Calculated properties

Crystal & Symmetry & Method & Effective mass of electrons [m0] \\
\hline
BiY$_2$SbS$_6$ & Pm & r²SCAN+SOC & 0.90 \\